First-principles data

RuNi₃Pt₂ [Amm2, #38]
functional: SevenNet-0 (machine-learned potential)
cell volume per atom: 13.2 A^3/atom

Ta₂ZnBr₆ [C2/m, #12]
functional: r²SCAN+D3(BJ)
cell volume per atom: 24.2 A^3/atom

Sr₂PbSnO [P4/mmm, #123]
functional: LDA
cell volume per atom: 24.8 A^3/atom

Ga₄Bi₃Sb [P-43m, #215]
functional: PBEsol
cell volume per atom: 30.9 A^3/atom

Ru₄Ga [I4/m, #87]
functional: SOGGA
cell volume per atom: 13.4 A^3/atom

Cu₂NiSiO₅ [C2/m, #12]
functional: PET-OMat-S (machine-learned potential)
cell volume per atom: 11.6 A^3/atom

SrAs₂S₆ [P-31m, #162]
functional: PET-OMAD-S (machine-learned potential)
cell volume per atom: 23.1 A^3/atom

AuAg [P-3m1, #164]
functional: MACE-MPA-0 (machine-learned potential)
cell volume per atom: 18.0 A^3/atom

ordered Zr₃.₅Ti₀.₅CoAg₃ [I4mm, #107]
functional: r2SCAN
remark: doubtful
cell volume per atom: 18.6 A^3/atom

ordered Rb₂KAs₀.₇₅P₀.₂₅ [Imm2, #44]
functional: HSE06
cell volume per atom: 40.5 A^3/atom

GdNi₄In [F-43m, #216]
functional: PBEsol
cell volume per atom: 14.1 A^3/atom

ScZrRh2 [Fm-3m]
functional: r2SCAN
cell volume per atom: 17.2 A^3/atom